First-principles data

Within r2SCAN, triclinic KCa$_{2}$(HPO$_{4}$)(H$_{2}$PO$_{4}$)$_{3}$·2H$_{2}$O (P1) (remark: signs depend on the cell's orientation) is found to have a second-harmonic coefficient (d13) of 0.20 pm/V, a second-harmonic coefficient (d33) of 0.19 pm/V, a second-harmonic coefficient (d12) of 0.08 pm/V, a second-harmonic coefficient (d23) of -0.07 pm/V, a second-harmonic coefficient (d31) of -0.04 pm/V and a second-harmonic coefficient (d14) of -0.04 pm/V.

monoclinic TlTbP$_{2}$Se$_{6}$ (P2$_{1}$) was studied in r2SCAN (remark: signs depend on the cell's orientation), where its second-harmonic coefficient (d22) equals 39.5 pm/V, its second-harmonic coefficient (d23) equals 11.0 pm/V, its second-harmonic coefficient (d16) equals 3.69 pm/V and its second-harmonic coefficient (d14) equals -1.97 pm/V.

Within r2SCAN, Mg2GaVO6 (R3) (remark: signs depend on the cell's orientation) is found to have a second-harmonic coefficient (d31) of -8.62 pm/V, a second-harmonic coefficient (d22) of -3.95 pm/V, a second-harmonic coefficient (d33) of -0.29 pm/V and a second-harmonic coefficient (d11) of -0.28 pm/V.

monoclinic BaAg$_{2}$GeSe$_{2}$S$_{2}$ (C2) was studied in r2SCAN (remark: signs depend on the cell's orientation), where its second-harmonic coefficient (d23) equals -14.2 pm/V, its second-harmonic coefficient (d16) equals 13.9 pm/V, its second-harmonic coefficient (d22) equals 8.29 pm/V and its second-harmonic coefficient (d14) equals 1.50 pm/V.

orthorhombic Ba$_{2}$MgAsP (Cmc2$_{1}$) was studied in r2SCAN (remark: signs depend on the cell's orientation), where its second-harmonic coefficient (d33) equals 20.2 pm/V, its second-harmonic coefficient (d31) equals -10.9 pm/V and its second-harmonic coefficient (d32) equals -10.5 pm/V.